Simulation summary

| crystal | system | method | remark | result |
|---|---|---|---|---|
| isolated neutral Pd–Cs atom pair | lowest-energy electronic solution found, vs. two non-interacting atoms | scalar-relativistic ωB97M-V | not checked against measurements | pair potential V(r) at r = 0.8 Å 700.7 eV; pair potential V(r) at r = 0.9 Å 445.9 eV; pair potential V(r) at r = 1 Å 280.6 eV; pair potential V(r) at r = 1.1 Å 176.4 eV; pair potential V(r) at r = 1.2 Å 111.3 eV; pair potential V(r) at r = 1.3 Å 70.64 eV |
| amorphous InGaZnO4 of low density (4.75 g/cm³) | Ga atom (bonded to 4 O; 3.91 Å from the defect) at an O vacancy holding two H (charge 0; as two H on metals; the missing O was bonded to 2 In and 1 Ga; nearest metals Ga at 1.7 Å, In at 2.0 Å, In at 2.4 Å, Ga at 3.3 Å and Zn at 3.8 Å) | DFT-r2SCAN | not checked against measurements; a learned potential made the glass; with the core hole its sign may differ | initial-state Ga 1s core-level shift (CLS) from the mean Ga binding energy in the defect-free film 0.04 eV; initial-state Ga 1s core-level binding energy shift relative to the same atom in the defect-free structure 0.00 eV |
| rebonded SB step model of otherwise clean Si(001)-(2 × 1) | reaction Cl* + H* → HCl(g) (recombinative desorption) at the two atoms of the upper terrace's last dimer (Si-Cl and Si-H), A = 4.73 nm² per surface cell | r2SCAN+rVV10 | not checked against measurements; a structure isn't fully relaxed; other bonds change too; the steps were kept buckled, though a level form with spins is lower in some methods | product desorption energy 0.08 eV |
| SiOCH model surface of methylated a-SiO<sub>2</sub> (2.8 Si-CH<sub>3</sub>/nm², 1.4 OH/nm²) | full inhibitor layer of bis(dimethylamino)dimethylsilane (bound by SiMe2(NMe2)2 + H* → SiC4H12N* + C2H7N), 1.45 nm² surface unit cell, packing density 0.7 molecules/nm² | r2SCAN+rVV10 | another form might fill its gaps; one patch of a glass that a learned potential made; the slab may have a lower form | van der Waals footprint of the molecules as a fraction of the surface area 0.26; largest pinhole diameter 9.1 Å; mean z<sub>top</sub> of the molecules above the surface 3.2 Å |